Computed values

La-Y-Mg-Ir compound LaY2Mg3Ir3 (Amm2)
functional: r²SCAN
remark: metallic, and in good metals electrons carry most of the heat
bulk over shear modulus: 2.41
longitudinal sound speed: 4.14 km/s
transverse sound speed: 2.14 km/s
mean sound speed: 2.39 km/s
Debye temperature: 258 K
minimum lattice thermal conductivity: 0.61 W/(m K)

tungsten iron silicide (WFeSi) (F-43m)
functional: r²SCAN
bulk over shear modulus: 1.84
longitudinal sound speed: 6.39 km/s
transverse sound speed: 3.58 km/s
mean sound speed: 3.99 km/s
Debye temperature: 493 K
minimum lattice thermal conductivity: 1.3 W/(m K)

Fe-Ir compound Fe3Ir (Immm)
functional: r²SCAN
remark: metallic, and in good metals electrons carry most of the heat
bulk over shear modulus: 2.12
longitudinal sound speed: 5.43 km/s
transverse sound speed: 2.92 km/s
mean sound speed: 3.26 km/s
Debye temperature: 416 K
minimum lattice thermal conductivity: 1.2 W/(m K)

alpha-CuMoO4 (P-1)
functional: r²SCAN
bulk over shear modulus: 2.52
longitudinal sound speed: 4.45 km/s
transverse sound speed: 2.27 km/s
mean sound speed: 2.54 km/s
Debye temperature: 311 K
minimum lattice thermal conductivity: 0.84 W/(m K)

sodium octafluoroprotactinate(V) (I4/mmm)
functional: r²SCAN
bulk over shear modulus: 2.00
longitudinal sound speed: 4.15 km/s
transverse sound speed: 2.28 km/s
mean sound speed: 2.54 km/s
Debye temperature: 319 K
minimum lattice thermal conductivity: 0.87 W/(m K)

TmAuAl (Pnma)
functional: r²SCAN
remark: metallic, and in good metals electrons carry most of the heat
bulk over shear modulus: 2.15
longitudinal sound speed: 4.03 km/s
transverse sound speed: 2.16 km/s
mean sound speed: 2.41 km/s
Debye temperature: 265 K
minimum lattice thermal conductivity: 0.63 W/(m K)

Al2CuF2O7Si2 (Pnma)
functional: r²SCAN
bulk over shear modulus: 1.62
longitudinal sound speed: 8.35 km/s
transverse sound speed: 4.86 km/s
mean sound speed: 5.39 km/s
Debye temperature: 731 K
minimum lattice thermal conductivity: 2.1 W/(m K)

cobalt manganese titanium oxide (CoMn2TiO6) (R3)
functional: r²SCAN+U
bulk over shear modulus: 2.52
longitudinal sound speed: 7.54 km/s
transverse sound speed: 3.84 km/s
mean sound speed: 4.30 km/s
Debye temperature: 588 K
minimum lattice thermal conductivity: 1.8 W/(m K)